Q: What does r2SCAN+rVV10//rev-vdW-DF2 give for CH3CHCH3* → CH3CCH3* + H* on W(110) (remark: not checked against measurements)?
A: The reaction energy at infinite separation of the adsorbed species is -0.70 eV.